rhombohedral Na2TcI6 (R-3, rhombohedral), two-dimensional crystal, 1 layer / DFT-LDA / E_vac − EF 5.92 eV
rhombohedral Na2LiTlCl6 (R3, rhombohedral), Pb(Na) (site 1 of 2), 1 in 6 / r²SCAN / substitution energy E_sub 1.64 eV
monoclinic AgBO2 (C2/m, monoclinic) / r²SCAN / cell parameter a 10.09 Å / cell parameter along the b axis 4.033 Å / lattice parameter c 5.128 Å
La2Sb (P4/nmm), (001) surface, 9.0 Å film / HSE / calculated VBM–CBM gap 0.00 eV [observed: bulk La2Sb (I4/mmm): band gap 0 eV (a metal, no gap)]